DFT results

divanadium nitride in P-31m, neutral nitrogen monovacancy (v_{N}), lowest-energy N site, referenced to elemental N
functional: PBEsol on rescaled r2SCAN geometries
remark: not checked against measurements
defect formation energy: 3.77 eV

a-InGaZnO (In:Ga:Zn = 1:2:1) with one O atom replaced by Cl, charge -1, as a chloride ion, with two electrons trapped near it, with Cl bonded to Ga at 2.25 Å, Zn at 2.29 Å
functional: DFT (r2SCAN)
remark: a learned potential made the glass; in a larger cell the conduction band may take its electrons
highest harmonic wavenumber of the defect's atoms, with the host held: 296 cm-1
Bader charge of that Cl: -0.64 e

few-layer WS2 (N = 3, stacking order AbA BcB AbA), planes listed from the bottom, A/B/C for anions, vertical displacement field given as D/ε0, positive values point upward, atomic coordinates frozen
functional: r2SCAN+rVV10
remark: not checked against measurements
out-of-plane electronic polarizability per area over ε0 (slope of the potential step against the field): 15.30 Å

diamond-cubic Ge in Fd-3m, vacancy of Ge next to interstitial O, at the measured lattice, charge -1, spin 1/2, about Cs symmetry, nucleus: Ge with 4 Ge at 2.47 to 2.55 Å, 2.55 Å from the atom with the most spin
functional: r2SCAN on HSE06 geometries
remark: probably depends on the cell's size; sensitive to the k-mesh; the isotropic part lacks core polarization
isotropic ⁷³Ge hyperfine coupling a: -33.4 MHz
axial ⁷³Ge hyperfine coupling b (A∥ = a + 2b): -1.91 MHz

amorphous SiO2 with 4.1 OH per nm², Si2Cl6 adsorbed, 1.45 nm² cell
functional: r2SCAN+rVV10
remark: one patch of a glass that a learned potential made; the slab has a lower form
shortest distance from the molecule's Cl to the surface's H: 2.35 Å

wurtzite AlN with B on 4.17% of the cation sites, (0001) film at -3% biaxial strain, one quasi-random Al46B2N48 cell, uniform polarization reversal through the layered hexagonal structure
functional: r2SCAN+rVV10
volume per cation site (at the transition state): 18.53 Å³
c/a ratio (at the transition state): 1.601
calculated band gap (at the transition state): 4.49 eV

gas-phase dissociative electron attachment e⁻ + Hf(MeCp)2Me → Hf(MeCp)Me + MeCp⁻
functional: PBE0-D3(BJ)//ωB97X-D3(BJ)
remark: not checked against measurements
thermochemical threshold energy at 0 K: 3.12 eV

90° H-T (head-to-tail) DW with wall plane (101) in Hf0.5Zr0.5O2 (Pca2_1, No. 29), a twin that exchanges a and c, by the operation (c,b,a), cations ordered in planes that alternate along b
functional: LDA on r2SCAN+rVV10 geometries
remark: not checked against measurements
wall energy: 341 mJ/m²
barrier for the whole wall to move one step (with oxygen staying in its cation tetrahedron): 147.8 mJ/m²

aluminium in Fm-3m, freestanding 1.15-nm-thick (111)-oriented thin film, slab of 5 atomic layers, ordered O adlayer (7.3 atoms/nm²) on the top surface, 300 K, transport along [1-21]
functional: RPBE on rescaled r2SCAN geometries
remark: not checked against measurements
ballistic conductance per width (Fermi level shifted by -0.2 eV): 13.7 G₀/nm
ballistic conductance per width (Fermi level shifted by -0.1 eV): 13.5 G₀/nm
ballistic conductance per width (Fermi level shifted by +0.1 eV): 14.0 G₀/nm
ballistic conductance per width (Fermi level shifted by +0.2 eV): 14.2 G₀/nm

bare W(110) vs. hydroxylated m-ZrO2(-111), σ(μ-OH) = 4.5 nm⁻², initial uptake of tetrakis(dimethylamido)hafnium after the inhibitor 3-hexyne (100 Pa; a layer with a one-molecule gap in each cell wherever it stays), partial pressure of the precursor: 10 Pa
functional: transition-state theory on optB88-vdW//r2SCAN+rVV10 (no better than guessing on published processes)
remark: r2SCAN+rVV10 missed its lab check on sticking probabilities; first steps on ideal surfaces, not a film's selectivity; this approach missed its lab check on selectivity; uptake on W(110) is rough; uptake on ZrO2 is rough
log10 of the uptake rate on W(110) over that on ZrO2 (150 °C): -7.8
log10 of the uptake rate on W(110) over that on ZrO2 (250 °C): -8.4
log10 of the uptake rate on W(110) over that on ZrO2 (350 °C): -8.7

Ti(0001)/RuAl(110) contact with hcp Ti below and CsCl-type RuAl above, listed bottom to top, common cell with 10:6 surface unit cells, peak strain 0.8%, successive crystals' close-packed directions rotated 19°
functional: DFT (r2SCAN)
remark: an idealized interface
interlayer spacing (between the lower Ti and the upper RuAl): 2.28 Å
shortest Ti-Al distance (between the lower Ti and the upper RuAl): 2.62 Å
shortest Ti-Ru distance (between the lower Ti and the upper RuAl): 2.32 Å

Pt (111), bare, reaction [C5H14NSi]* + Hf(NMe2)4 → NMe2* + [C5H14NSi]Hf(NMe2)3* (Hf(NMe2)4 = tetrakis(dimethylamido)hafnium) at a full inhibitor layer of (dimethylamino)trimethylsilane (bound by SiMe3(NMe2) → SiC5H14N* + ½ H2; 1.8 per nm²), surface cell area 1.67 nm²
functional: r2SCAN+rVV10
reacting Hf-N distance at the transition state (shorter of two): 2.30 Å
reacting Hf-N distance at the transition state (longer of two): 2.61 Å
reacting N-Pt distance at the transition state: 2.69 Å

Ru-doped Σ9 (114)[1-10] symmetric tilt grain boundary in bcc Mo, 1 solute atom per 0.84 nm²
functional: DFT (r2SCAN)
remark: only its sign was checked against measurements
Rice-Wang change in the work of separation per solute atom (negative if embrittling) (solute at its most stable site on either fracture surface): 0.17 eV
change in the work of separation per area (solute at its most stable site on either fracture surface): 0.03 J/m²

O interstitial in an amorphous Ga-Zn mixed oxide (Ga:Zn = 2:1 by moles of metal), at a site where it rests at charge 0 as a peroxide ion, with O bonded to Ga at 1.92 Å, Zn at 1.96 Å, and O bonded to Ga at 1.87 Å
functional: HISS
remark: a learned potential made the glass; not checked against measurements, and a related check on crystals missed; one site in one model
transition level below conduction band (0/-2): 2.29 eV
transition level above valence band (0/-2): 1.41 eV

2H-WS2 (P63/mmc) with Cl on 1% of the S sites (3.7×10²⁰ cm⁻³), bulk layered crystal, periodic array of neutral dopants, at the undoped r2SCAN+rVV10 lattice, no spin-orbit coupling
functional: LAK on r2SCAN+rVV10 geometries
remark: not checked against measurements; its carriers are neither clearly free nor bound
magnetic moment per dopant: 0.80 μB
magnetic moment on Cl: 0.03 μB
magnetic moment on Cl's neighbors: 0.54 μB

aqueous oxidation of the Si-H bond of Si(OSiH3)(SiH3)2-H (a cluster model of silicon's native oxide) by H2O2, 1 M etchant, +3 explicit H2O, multi-step oxidation
functional: PBE0-D3(BJ)/SMD//B3LYP-D4
remark: this method missed its lab check; in ωB97M-V/SMD it lies below a neighboring minimum, so is no barrier from that side
Gibbs energy of the first transition state relative to the separated reactants (Si-O forms and 2 H transfers, 25 °C): 69.8 kJ/mol

alpha-BaAl2Ge2, r2SCAN-relaxed structure, b < a < c
functional: r2SCAN + Boltzmann transport with a constant mean free path
remark: this method missed its lab check; its Fermi surface is small, so slight doping could change this greatly; the mean Hall coefficient's sign depends on the scattering that is assumed; the bands' parts of the mean Hall coefficient nearly cancel, so unequal scattering could change even its sign; so anisotropic that a polycrystal's value can lie far from the mean
ordinary weak-field Hall coefficient at 295 K (negative if electron-like) (field along a): 162 ×10⁻¹⁰ m³/C
ordinary weak-field Hall coefficient at 295 K (negative if electron-like) (field along b): 54.3 ×10⁻¹⁰ m³/C
ordinary weak-field Hall coefficient at 295 K (negative if electron-like) (field along c): -83.1 ×10⁻¹⁰ m³/C
ordinary weak-field Hall coefficient at 295 K (negative if electron-like) (averaged over directions): 44.5 ×10⁻¹⁰ m³/C

amorphous HfO2 with 6.7 OH per nm², reaction O-H* + HfCp2Cl2 → O-Hf(C5H5)Cl2* + CpH (HfCp2Cl2 = dichlorobis(cyclopentadienyl)hafnium), 1.19 nm² cell, gas at 10 Pa
functional: transition-state theory on HSE06-D3(BJ)//r2SCAN+rVV10
remark: r2SCAN+rVV10 missed its lab check on sticking probabilities; one patch of a glass that a learned potential made; with estimated vibrations
log10 of the net rate per site in s⁻¹, ignoring competing reactions (150 °C): 1.2
log10 of the net rate per site in s⁻¹, ignoring competing reactions (250 °C): 3.1
log10 of the net rate per site in s⁻¹, ignoring competing reactions (350 °C): 3.6
log10 of the net rate per site in s⁻¹, ignoring competing reactions (450 °C): 3.0

first transition state in the aqueous cleavage of the Si-Si bond of SiH(SiH3)(OH)-SiH3 (a cluster model of silicon) by OH⁻, 3 further explicit waters, etchant at 1 mol/L, associative path; at this point: Si-O forms
functional: ωB97M-V/SMD//B3LYP-D4
Si-Si Wiberg bond order (bond to the leaving group): 0.95
intrinsic atomic orbital charge on the central Si: 0.73 e
intrinsic atomic orbital charge on the leaving Si: 0.34 e
Si-O Wiberg bond order (forming bond): 0.17

reaction of adsorbed cyclo[C(CHCH3)CHCHCHCH] with adsorbed O to adsorbed cyclo[C(CHCH2)CHCHCHCH] and OH on Rh(111)
functional: rev-vdW-DF2
remark: not checked against measurements
reaction energy (each species adsorbed separately): 0.14 eV

Ta-doped In2O3 (Ia-3, 9.5×10²⁰ cm⁻³, 3.12% of In sites substituted), neutral impurity under periodic boundary conditions, site surrounded by 6 O, site-symmetry group 2, cell held at the undoped r2SCAN lattice, without spin-orbit coupling
functional: LAK on r2SCAN geometries
remark: not checked against measurements; another form is close in energy, and other methods may prefer it
Fermi level above the conduction band edge (undoped host with as many electrons in jellium): 1.660 eV

zinc-blende aluminum monophosphide in F-43m, interstitial molybdenum (Mo_{i})
functional: r2SCAN with HSE06 band edges
remark: a lower state may be missing; such peaks were too low in GaN
emission peak if radiative (hole capture at charge 0): 1.04 eV

SiHN(C(CH3)(NCH(CH3)2))(CH(CH3)2) adsorbate on the Co/Si-terminated CoSi(100) slab
functional: rev-vdW-DF2
N-Si bond length within the adsorbate: 1.98 Å
Si-H bond length within the adsorbate: 1.50 Å

a 4-layer stack of WSe2 in AbA BcB AbA BaB stacking, sites lettered from the bottom, anions in capitals
functional: optB86b-vdW
remark: not checked against measurements
valence band maximum relative to the vacuum above: -5.044 eV
conduction band minimum relative to the vacuum above: -3.936 eV

transition state of the gas-phase reaction Ru(C2H5)Cp(CO)2 + SiH(NH2)3 → RuHCp(CO)2 + Si(NH2)3(CH2CH3), singlet path; second reactant: a molecular model of a hydride on nitride; surface modeled: silicon nitride
functional: ωB97X-D3(BJ)
magnitude of the imaginary frequency: 106 cm-1
Ru-Si distance (additional bond between the two reactants): 2.49 Å
Ru-Si Mayer bond order (additional bond between the two reactants): 0.53
total Hirshfeld charge on the first reactant's atoms: -0.04 e

aqueous cleavage of the Ga-O bond of [Ga(OH)3-OSi(OH)3]⁻ (a cluster model of a silicate of Ga) by H2O2 (keeping its O-O bond), pathway with the entering group first bound to the metal, at 1 M etchant with 3 more explicit waters
functional: r2SCAN-D4/SMD//B3LYP-D4
remark: this method missed its lab check; the metal has fewer neighbors than in many solids, so may react far more easily than its film; the metal may hold too few waters; ωB97M-V's barriers on metals are below measured ones; forms with a further bridge, which can be much lower, were left out
Gibbs energy barrier at 25 °C (largest rise from the reactants or any minimum reached first): 53.0 kJ/mol
log10 of the Eyring rate per bond in s⁻¹ (25 °C, 1 mol/L of etchant): 3.5

gas-phase DEA channel Si5H12 + e⁻ → Si(SiH3)3⁻ + SiH3
functional: r2SCAN-D4//ωB97X-D3(BJ)
remark: not checked against measurements
thermochemical threshold energy at 0 K: 0.53 eV

cleavage of SiH3SiH2* into SiH3* and SiH2* on PtSi(011) terminated by Si (axis convention b < a < c)
functional: harmonic transition-state theory on RPBE//rev-vdW-DF2
log10 of the forward rate constant in s⁻¹ (200 °C): 3.3
log10 of the forward rate constant in s⁻¹ (300 °C): 4.9
log10 of the forward rate constant in s⁻¹ (400 °C): 6.1
log10 of the backward rate constant in s⁻¹ (300 °C, per site at unit coverages): 2.9

wurtzite AlN with B on 8.33% of the cation sites, with the dopants filling whole columns along c, stress-free, Al44B4N48 cell
functional: hybrid DFT (HSE06)
longitudinal sound speed along c at open circuit: 11.25 km/s

decomposition of surface-bound CH3C(CH3)NC(CH3)NC(CH2)CH2 to surface-bound CH3C(CH2)NC(CH3)NC(CH2)CH2 and hydrogen adatom on Cu(111)
functional: RPBE//rev-vdW-DF2
activation barrier from the adsorbed reactant: 1.05 eV

Hdmpd adsorbed on Ru(10-11), Hdmpd: 2,4-dimethyl-1,3-pentadiene
functional: detailed balance with unit sticking on RPBE//rev-vdW-DF2
remark: the same calculation in rev-vdW-DF2 missed its lab check on binding energies
log10 of the desorption rate constant in s⁻¹ (200 °C): 10.8
log10 of the desorption rate constant in s⁻¹ (300 °C): 12.2
log10 of the desorption rate constant in s⁻¹ (400 °C): 13.3

W (110), bare, reaction MoCp2H2 → MoH(C5H5)2* + H* (MoCp2H2 = bis(cyclopentadienyl)dihydridomolybdenum) at a full inhibitor layer of acetylacetone (enol) (bound by Hacac → C5H7O2* + ½ H2; 2.7 per nm²), supercell area 1.48 nm², p_gas = 10 Pa
functional: transition-state theory on rev-vdW-DF2//r2SCAN+rVV10
remark: not checked against measurements; a higher saddle may lie on the way; assumes that the H is carried off; from a constrained structure, not a true saddle; other bonds change too; the inhibitors move aside, over an unknown barrier; the top may be a constrained point on the way into the layer; with estimated vibrations
log10 of the net rate per site in s⁻¹, ignoring competing reactions (150 °C): -31.7
log10 of the net rate per site in s⁻¹, ignoring competing reactions (250 °C): -25.8
log10 of the net rate per site in s⁻¹, ignoring competing reactions (350 °C): -21.8